| crystal | case | method | remark | principal ¹²⁵Te hyperfine value (smallest in size) [MHz] | principal ¹²⁵Te hyperfine value (middle in size) [MHz] | principal ¹²⁵Te hyperfine value (largest in size) [MHz] |
|---|---|---|---|---|---|---|
| Si | substitutional tellurium, charge +1, spin 1/2, about Td symmetry, nucleus: Te with 4 Si at 2.64 to 2.65 Å, part of the defect, 2.64 Å from the atom with the most spin | HSE06 | probably depends on the cell's size; sensitive to the k-mesh; the isotropic part lacks core polarization; in a test radical the isotropic part was over 25% off the all-electron value | -3645 | -3645 | -3645 |